Y₄S₃O₄ (Amm2, no. 38), F_O (site 2 of 3), substituted fraction x = 1/12 | PBEsol (remark: doubtful) | net magnetic moment of the simulation cell (spin only): 1 μB | largest single-site spin moment (m_max): 0.155 μB
Ga₃NAs₂ (Pmm2, no. 25), neutral V_As (site 1 of 3), 24-atom supercell | LDA (remark: doubtful) | net magnetic moment of the simulation cell (spin only): 0.001 μB | largest single-site spin moment (m_max): 0.000 μB